Calculated properties

the aqueous cleavage of the B-O bond of [B(OH)3-OSiH3]⁻ (a cluster model of borosilicate glass) by OH⁻, 3 further explicit waters, etchant at 1 mol/L, dissociative path | r2SCAN-D4/SMD//B3LYP-D4 (remark: this method missed its lab check; continuum solvation is poor at so high a charge) | Gibbs free energy of activation ΔG‡ at 25 °C for the greatest climb from the reactants or any previously reached minimum 49.9 kJ/mol | log₁₀(k_TST/s⁻¹) per bond (25 °C, [etchant] = 1 M) 4.1